{"compound": "IrTiP", "space_group": "P31m, no. 157", "system": "S incorporated on the P sublattice (9-fold site), 1 in 9", "method": "DFT-r2SCAN", "substitution energy [eV]": 0.92}
{"compound": "AlScLu2O6", "space_group": "R3, no. 146", "system": "neutral Lu vacancy defect (site 1 of 2), 40-atom cell", "method": "DFT-r2SCAN", "mean outward shift of the defect site's first shell of neighbours [Å]": 0.110, "largest shift of a host atom [Å]": 0.689}
{"compound": "Mn2Ge", "space_group": "I4/mmm", "system": "(001) surface, 12.3 Å film", "method": "DFT-PBEsol", "largest spin moment on one atom [μB]": 2.510}
{"compound": "Zr2TaS6", "space_group": "C2/m", "system": "sheet, 1 layer", "method": "r²SCAN+D3(BJ)", "density of states within about 0.2 eV of the Fermi level [states/eV per atom]": 0.336}
{"compound": "PtB", "space_group": "P-3m1", "system": "(11-20) surface, 4.6 Å film", "method": "DFT-HSE06", "density of states within about 0.2 eV of the Fermi level [states/eV per atom]": 0.243}
{"compound": "chromium aluminum carbide", "space_group": "R-3m, no. 166", "system": "(11-20) surface plane, 4.2 Å film", "method": "DFT-HSE06", "work function [eV]": 4.11}
{"compound": "ZnPd6Cr", "space_group": "Pmmm, no. 47", "system": "Ni incorporated on the Pd sublattice (next to 2 Cr, 8 Pd and 2 Zn), 1 in 24", "method": "DFT-PBEsol", "remark": "doubtful", "net spin moment of the cell [μB]": 0.283}
{"compound": "Pd2RuSc3", "space_group": "P4/mmm, no. 123", "system": "neutral Sc on the Ru site, 24-atom cell, from the pure elements", "method": "DFT-r2SCAN", "formation energy [eV]": 2.60}